Calculated properties

1. CrFeMn [#107]: r2SCAN mean Cr Bader volume 11.9 Å³, mean Mn Bader volume 12.6 Å³, mean Fe Bader volume 13.4 Å³
2. AcPaPb2Se6 [#146]: r²SCAN+rVV10 mean Pb Bader volume 26.9 Å³, mean Ac Bader volume 26.5 Å³, mean Pa Bader volume 20.4 Å³, mean Se Bader volume 37.4 Å³
3. K2Se4TlU [#10]: r²SCAN+rVV10 mean K Bader volume 22.4 Å³, mean Tl Bader volume 30.5 Å³, mean U Bader volume 20.5 Å³, mean Se Bader volume 38.0 Å³
4. Cs3I8K4Rb [#166]: r²SCAN+rVV10 mean Cs Bader volume 41.3 Å³, mean Rb Bader volume 31.8 Å³, mean K Bader volume 23.5 Å³, mean I Bader volume 63.8 Å³
5. FeO8PbSe2 [#12]: r²SCAN+U mean Pb Bader volume 22.3 Å³, mean Fe Bader volume 9.5 Å³, mean Se Bader volume 8.4 Å³, mean O Bader volume 15.7 Å³
6. Ta2NbPt8 [C2/m]: r2SCAN mean Ta Bader volume 11.8 Å³, mean Nb Bader volume 11.8 Å³, mean Pt Bader volume 17.4 Å³
7. Zr3Rh2IrGa3 [P-62m]: r2SCAN mean Zr Bader volume 13.7 Å³, mean Rh Bader volume 22.0 Å³, mean Ir Bader volume 22.2 Å³, mean Ga Bader volume 15.3 Å³
8. CaLa3Au2 [Pmc21]: r2SCAN mean Ca Bader volume 16.7 Å³, mean La Bader volume 27.4 Å³, mean Au Bader volume 41.5 Å³